Calculated properties

wurtzite GaN in P63mc, interstitial O, charge -1, spin 1/2, about Cs symmetry, nucleus: Ga with 4 N at 1.95 to 1.99 Å, 4.31 Å from the atom with the most spin, mean of 2 alike by HSE06 (remark: this charge is never the stable one; the isotropic part lacks core polarization) -> isotropic ⁶⁹Ga hyperfine coupling a -9.08 MHz, axial ⁶⁹Ga hyperfine coupling b (A∥ = a + 2b) 0.81 MHz